formula	space group	system	functional	remark	result
HfO₂ + 6.25 at.% La (cation basis), orthorhombic Pbca, antipolar, with 1.56% of O sites empty to balance the dopant charge	-	in-plane cell vectors of the polar phase's (001) plane scaled by 0% biaxial strain, own orientation of lowest energy, one special quasi-random Hf₃₀La₂O₆₃ cell	r2SCAN+rVV10	-	volume per cation site 33.71 Å³; mean in-plane stress (positive if tensile) 1.7 GPa
the transition state of the gas-phase protolysis MoCl5 + PH3 → Mo(PH2)Cl4 + HCl	-	doublet path	ωB97X-D3(BJ)	-	magnitude of the imaginary frequency 909 cm-1; total Hirshfeld charge on the first reactant's atoms -0.14 e; net spin population on the first reactant's atoms 1.04
Ru substituting for Ni at the coincidence interface of Si-terminated NiSi2(111) with O-terminated α-quartz SiO2(0001)	-	solute coverage 1 atom per 0.88 nm², 7:4 coincidence cell, 19.1° rotation, SiO₂ strained 2.4% and 2.4%	DFT-PBEsol	not checked against measurements; an idealized interface, with no sites tried inside the SiO2; the partner has distorted	segregation energy from a substitutional site in bulk NiSi2 (negative if bound) (most stable site) -0.01 eV
amorphous InZnO_x (In/Zn = 5/1)	-	Zn atom (bonded to 5 O; 3.54 Å from the defect) at an O vacancy holding one H (charge -1; as H on metal; the missing O was bonded to 3 In; nearest metals In at 1.9 Å, In at 2.0 Å, In at 3.4 Å, In at 3.5 Å and Zn at 3.5 Å)	DFT (r2SCAN)	not checked against measurements; a learned potential made the glass; it may ionize in a larger cell; metals trap two of the electrons, and in HSE06 such forms are almost never as stable as charge +1; without the cell's charged background, about 0.2 eV higher per unit of positive charge; with the core hole its sign may differ	initial-state Zn 1s binding-energy shift (relative to its element's mean in the defect-free film) -0.16 eV; initial-state Zn 1s binding-energy shift (relative to the same atom without the defect) 0.07 eV
freestanding anatase (I41/amd) TiO₂ (101) slab with 6 cation layers	-	2×1 lateral cell (39 Å²), no adsorbates, 1 substitutional La at Ti sites and 1 H_i, dopants in the subsurface cation layer	one-shot HSE06 on r2SCAN+rVV10 orbitals and geometries	not checked against measurements	solution energy (taking up hexagonal La2O3 and H2O and giving off rutile TiO2) 1.453 eV per La
amorphous In-Ga-Zn oxide (In:Ga:Zn = 2:3:1)	-	O atom (bonded to 2 In and 1 Ga; 3.78 Å from the defect) at interstitial H (charge -1; as a hydroxyl; nearest metals Ga at 2.4 Å, Ga at 2.5 Å, In at 2.6 Å, Ga at 2.7 Å and In at 2.9 Å)	DFT (r2SCAN)	not checked against measurements; a learned potential made the glass; it may ionize in a larger cell; metals trap two of the electrons, and in HSE06 such forms are almost never as stable as charge +1; without the cell's charged background, about 0.2 eV higher per unit of positive charge; with the core hole its sign may differ	initial-state O 1s binding-energy shift (relative to its element's mean in the defect-free film) 0.13 eV; initial-state O 1s binding-energy shift (relative to the same atom without the defect) -0.02 eV
α-Al₂O₃	-	Ge dopant on an Al site complexed with a Hf dopant on an Al site, charge -2, atom: Al with 3 O at 1.79 Å, 2.5 Å from the defect	DFT (r2SCAN)	-	Bader charge of Al (ground state) 2.42 e; change in the Bader charge of Al (from the perfect crystal) -0.10 e
β-Ga₂O₃	-	Ca dopant on a Ga site complexed with an In dopant on a Ga site, charge -1, on the Ga site with 6 O at 1.94 to 2.07 Å, atom: In with 6 O at 2.08 to 2.22 Å, part of the defect	r2SCAN ΔSCF	such values missed their lab check, which had only other elements	core-level In 3d binding-energy shift (relative to In on Ga's site at charge 0) -0.41 eV; initial-state part of the In 3d shift (relative to In on Ga's site at charge 0) -0.41 eV; final-state (screening) part of the In 3d shift (relative to In on Ga's site at charge 0) 0.00 eV
orthorhombic ordered Mg₀.₅Zn₀.₅O	Pmc2₁	Re dopant on a Mg site, alloy with an ordered atomic arrangement	DD-RSH-CAM	-	emission width at 300 K (hole capture at charge +2) 0.71 eV
Be-substituted Si (Fd-3m, dopant site fraction 3.12%, dopant density 1.5×10²¹ cm⁻³)	-	without spin-orbit coupling, periodic arrangement of neutral dopant atoms, undoped bulk r2SCAN cell dimensions	HSE06 on r2SCAN geometries	not checked against measurements	shift of the valence band edge on doping (aligned at the host's cores) 0.366 eV; spectral weight kept by the valence band edge 91 %; share of the valence band edge on Be 7.2 %; shift of the conduction band edge on doping (aligned at the host's cores) 0.164 eV; spectral weight kept by the conduction band edge 98 %; share of the conduction band edge on Be 1.2 %
cubic BAs	-	Ba dopant on a B site	r2SCAN with HSE06 band edges	this method missed its lab check	transition level above valence band (0/-1) 1.04 eV; transition level below conduction band (0/-1) 0.79 eV
α-cristobalite SiO₂(101) with a single-silanol density of 4.9 nm⁻²	-	band of the symmetric C-H stretch of CH3 bonded to N (4 modes per cell) at the reacting site after the step O-Mo(NMe2)3* → O-MoH(NMe2)2* + MeN=CH2 (earlier: Mo(NMe2)4 binds at O-H and loses NMe2 as HNMe2), simulation cell of 1.6 nm²	r2SCAN+rVV10	not checked against measurements; the product may have lower forms	infrared intensity (per cell, field normal to the surface) 80 km/mol
orthorhombic HfO₂	Pca2₁	Mg dopant on a Hf site complexed with a Ti dopant on a Hf site, defect charge -1, electron spin 1/2, point symmetry ~C1	PBEsol on HSE06 geometries	this charge is never the stable one; the electron may be partly the host's own	net spin on all the Hf atoms -0.02 electrons; net spin on all the Mg atoms 0.00 electrons; net spin on all the O atoms 1.03 electrons; net spin on all the Ti atoms 0.00 electrons
F on O's site in amorphous In-Ga-Zn oxide (In:Ga:Zn = 2:1:1)	-	at an O site originally bonded to Zn at 1.91 Å, Zn at 1.95 Å, In at 2.18 Å, In at 2.28 Å	HSE06 (relaxed in HSE06)	a learned potential made the glass; not checked against measurements; one site in one model	Fermi level, counted upwards from the conduction band minimum, at which the ion takes two electrons and parts into a neutral O vacancy and a distant ion (charge +1) 0.80 eV
amorphous mixed oxide of indium, gallium and zinc in the atomic proportions 1:4:1	-	16 non-hydroxyl O atoms (those within 4 Å of the defect) at interstitial H (charge +1; as a hydroxyl; nearest metals Ga at 2.4 Å, Ga at 2.4 Å, Ga at 2.7 Å, In at 3.1 Å and Ga at 3.1 Å)	DFT (r2SCAN)	not checked against measurements; a learned potential made the glass; without the cell's charged background, about 0.2 eV higher per unit of positive charge	mean initial-state O 1s binding-energy shift (relative to the same atoms without the defect) 0.22 eV
wurtzite AlN	P6₃mc	B dopant on an Al site complexed with a B dopant on an Al site, charge +1, spin 1/2, about C1 symmetry, nucleus: B with 4 N at 1.60 to 1.66 Å, part of the defect, 1.6 Å from the atom with the most spin	DD-PBE0 on HSE06 geometries	-	isotropic ¹¹B hyperfine coupling a -22.7 MHz; axial ¹¹B hyperfine coupling b (A∥ = a + 2b) 2.61 MHz; quadrupole coupling eQVzz/h of ¹¹B -0.25 MHz; net spin on the atom (in its Voronoi cell) -0.012 electrons